Computed values

With r²SCAN+rVV10, we obtain for Ba-substituted Pbca Hf₀.₅Zr₀.₅O₂ (antipolar orthorhombic), Ba/(all cations) = 6.25%, compensating O vacancy site fraction = 3.12% (clamped to the polar phase's (111) plane at 0% biaxial strain, in its own lowest orientation, one quasi-random Hf15Zr15Ba2O62 cell) (remark: not checked against measurements) an energy relative to the polar Pca21 film of -25.4 meV per formula unit. With r2SCAN meta-GGA, we obtain for Be:HfO₂ in the non-polar Pbcn phase, with Be on 3.12% of cation sites and compensating V_O on 1.56% of O sites (clamped to the polar phase's (001) plane at -2% biaxial strain, in its own lowest orientation, one quasi-random Hf31BeO63 cell) (remark: not checked against measurements) an energy relative to the polar Pca21 film of -11.1 meV per formula unit.